Calculated properties

LDA gives trigonal ordered Hg$_{0.5}$Zn$_{0.5}$Se in P3m1 (remark: doubtful) an elastic stiffness constant C$_{44}$ of 18.00 GPa, a VRH Poisson's ratio of 0.354, a longitudinal wave speed c$_{L}$ in a polycrystal of 3.528 km/s, a polycrystalline transverse sound velocity of 1.677 km/s and an elastic-constant Debye temperature T$_{D}$ of 192.5 K.